First-principles data

CCSD(T)//ωB97X-D3(BJ) predicts that the gas-phase dissociative ionization e⁻ + AgCl(PMe3) → AgCl + PMe3⁺ + 2 e⁻ (remark: not checked against measurements) has a thermochemical threshold at 0 K of 9.78 eV.

r2SCAN-D4//ωB97X-D3(BJ) gives the gas-phase dissociative ionization e⁻ + BCl2(iPr-amd) → BCl2⁺ + iPr-amd + 2 e⁻ (iPr-amd: N,N'-diisopropylacetamidinato) (remark: not checked against measurements) a thermochemical threshold at 0 K of 12.47 eV.

CCSD(T)//ωB97X-D3(BJ) gives the gas-phase dissociative ionization e⁻ + TeMe(OSiMe3) → TeMe + OSiMe3⁺ (rearranged) + 2 e⁻ (remark: not checked against measurements) a thermochemical threshold at 0 K of 8.87 eV.

CCSD(T)//ωB97X-D3(BJ) predicts that the gas-phase dissociative ionization e⁻ + Ge(NHMe)(NEtMe) → Ge(NEtMe) + NHMe⁺ (rearranged) + 2 e⁻ (remark: not checked against measurements) has a thermochemical threshold at 0 K of 9.29 eV.

CCSD(T)//ωB97X-D3(BJ) gives gas-phase negative ion formation via e⁻ + TaCl3Br2 → TaCl3Br + Br⁻ (remark: not checked against measurements) a thermochemical threshold at 0 K of -0.37 eV.

r2SCAN-D4//ωB97X-D3(BJ) predicts that the gas-phase ion-pair formation e⁻ + Se(NEt2)(OH) → Se(NEt2)⁺ + OH⁻ + e⁻ (remark: not checked against measurements) has a thermochemical threshold at 0 K of 8.31 eV.

CCSD(T)//ωB97X-D3(BJ) gives the gas-phase dissociative electron attachment e⁻ + NiCl2(NHMe2) → NiCl(NHMe2) + Cl⁻ (remark: not checked against measurements) a thermochemical threshold at 0 K of -0.20 eV.

ωB97M-V//ωB97X-D3(BJ) predicts that the gas-phase dissociative ionization e⁻ + WCl4(OiPr)2 → WCl3(OiPr)2⁺ + Cl + 2 e⁻ (remark: not checked against measurements) has a thermochemical threshold at 0 K of 9.76 eV.